With r2SCAN+rVV10, we obtain for AuRbS3 (space group C2/c, No. 15) a cell volume per atom of 26.6 Å³/atom.
With r2SCAN, we obtain for NaClF2 (space group C2/m) a computed smallest valence-to-conduction band separation at the same k-point of 3.14 eV.
Calculations on CsLi3Zn2Se4 (space group I-4m2) with r2SCAN yield a D_calc of 4.29 g/cm³, an energy relative to the most stable decomposition products of 12 meV atom⁻¹ and a cohesive energy of the solid of 3.07 eV atom⁻¹.
With r2SCAN+U, we obtain for FeO (space group I41/a) a net spin moment of 0.00 μB/atom.
Calculations on AlTi2Sc3Ge2 (space group Cmcm, No. 63) with PBE yield a D_calc of 4.43 g/cm³, an energy relative to the most stable decomposition products of 46 meV atom⁻¹, a cohesive energy of the solid of 4.85 eV atom⁻¹ and a total DOS at the Fermi energy of 1.15 per eV per atom.
Calculations on CaLuAlO4 (space group P4/nmm) with r2SCAN yield a cell volume per atom of 11.0 Å³/atom.
Calculations on PdNiGe2 (space group Pmn2_1, No. 31) with r2SCAN yield a heat of formation of -0.30 eV atom⁻¹.
With r2SCAN, we obtain for GaCoFe2 (space group P4/mmm, No. 123) a D_calc of 8.17 g/cm³, a cohesive energy of the solid of 4.29 eV atom⁻¹ and a total DOS at the Fermi energy of 0.491 per eV per atom.